Crystal & Space group & Case & Method & Remark & Result \\
\hline
rutile TiO$_{2}$ & No. 136 & tantalum on the titanium site, total magnetic moment 0 μB for q = +1 and 1 μB for q = 0 & HISS & depends on the cell's size; the host also self-traps holes; such values missed their lab check & vertical photoluminescence energy for hole capture at charge 0 2.32 eV \\
m-ZrO$_{2}$ & - & gold on the zirconium site, total magnetic moment 1 μB for q = 0 and 0 μB for q = -1 & DD-r²SCAN & one charge is never the lowest (negative U); the host also self-traps holes; such values missed their lab check & vertical photoluminescence energy for hole capture at charge -1 0.21 eV; vertical optical ionization energy, hole to the valence band, initial charge state 0 3.02 eV \\